Calculated properties

[DFT (PBEsol)] LaZnSn (Ima2), +1.6% uniaxial strain along [010]: maximum first-shell bond length around zinc = 2.729 Å
[DFT (PBE)] NaZnHCl2 (Pmmm), at 5 GPa: maximum first-shell bond length around zinc = 1.674 Å, volumetric change = -9.702 %
[DFT (PBEsol)] ZnHgPI (Pmm2, #25), -1% biaxial strain in the (001) plane: maximum first-shell bond length around zinc = 2.311 Å, relative change in the (001) interplanar spacing = 1.071 %
[DFT (PBE)] ordered Cd0.25Zn0.75O (Amm2, #38), -1% biaxial strain in the (001) plane: maximum first-shell bond length around zinc = 2.057 Å, relative change in the (001) interplanar spacing = 1.508 %